MACE-MPA-0 (machine-learned potential) predicts that SiGe (space group P63/mmc) has a ΘD (elastic) of 276.6 K.

MACE-MPA-0 (machine-learned potential) gives A-type Y2O3 (space group P-3m1) a ΘD (elastic) of 410.2 K. In experiments on Y2O3 (cubic, Ia-3), the Debye temperature is 487.1 K (polycrystal, 298 K, from elastic constants, resonance).

GFN1-xTB (tight binding) predicts that AlGa5N6 (space group Cm) has a ΘD (elastic) of 458.8 K.

DFT (PBE) gives AsIn3N2 (space group I-4m2) a ΘD (elastic) of 260.6 K.